DFT results

rhombohedral AsGaILi (R3m)
functional: PBE+D3
electron band mass: 0.07 mₑ

A15 Mo3Al (Pm-3n)
functional: PBEsol
a-axis length: 4.916 angstrom
observed: a = 4.95 Å (A15)

rhombohedral scandium indium aluminum oxide (ScIn$_{2}$AlO$_{6}$) (R3)
functional: PBEsol
a-axis length: 5.275 angstrom
lattice parameter c: 13.99 angstrom

NbTe4W, freestanding sheet
functional: PBEsol
mean density of states in a window of roughly ±0.4 eV centred on E$_{F}$: 0.681 states/eV per atom

monoclinic As$_{2}$Co (001), 10.6 Å slab
functional: PBEsol
mean distance to the closest neighbouring atom: 2.274 angstrom
slab thickness between the outermost nuclei: 8.680 angstrom
shortest interatomic distance: 2.233 angstrom

Cr2F3Cl3 (R3), sheet, 1 layer
functional: rev-vdW-DF2
calculated VBM–CBM gap: 1.52 eV

tetragonal GeSi$_{5}$ (100) (I$\bar{4}$m2), slab thickness 5.8 Å, H-passivated
functional: HSE06@PBE
conduction band minimum below the vacuum level: 3.00 eV

hexagonal close-packed Tc (10$\bar{1}$0), 9.4 Å slab
functional: vdW-DF
calculated VBM–CBM gap: 0.00 eV
observed: bulk Tc (hcp, P63/mmc): band gap 0 eV (a metal, no gap)